Simulation summary

At the r²SCAN level, La2C (space group No. 166) shows a net spin moment of 0.0 μB per atom.
At the r²SCAN level, K2ZrGe2O7 (space group No. 15) shows a bulk modulus of 67 GPa.
At the HSE06 level, Tl3MnO4 (space group No. 173) shows a calculated E_g of 2.7 eV.
At the G₀W₀@PBEsol level, cementite (iron carbide) shows a G0W0/PBEsol hot-electron lifetime at 2 eV of 2.8 fs, an inelastic mean free path λ for electrons at 2 eV from one-shot GW with a PBEsol starting point of 0.5 nm, an inelastic mean free path λ for electrons at 5 eV from one-shot GW with a PBEsol starting point of 0.4 nm, a hole lifetime at 2 eV (G0W0 on PBEsol) of 2.8 fs, a hole IMFP at 2 eV from PBEsol-based G0W0 of 0.3 nm and a majority/minority spin ratio of the hot-electron mean free path at 2 eV from one-shot GW on top of PBEsol of 5.19.